DFT (PBEsol) gives Ni₂GeSi(100) surface (Pmn2₁, orthorhombic) (film thickness 6.7 Å) a mean distance to the nearest neighbour of 2.279 Å, a distance between the film's outermost nuclei of 5.178 Å and a shortest distance between two atoms of 2.233 Å.
DFT (PBE) predicts that RuCo2 (P-3m1) (remark: not the ground state) has a net magnetic moment of 0.9 μB per atom.
HSE06@PBE gives hafnium zirconate(010) surface (Pc, monoclinic) (film thickness 10.1 Å) an electron affinity of 3.0 eV.
PBEsol+D3(BJ) gives a sheet of GaTeCl (Pnnm) (2 layers) an ionization potential of 6.3 eV.